formula; space group; theory; ΔE_f [eV/atom]
ScRbCs2F6; Fm-3m; HSE; -3.44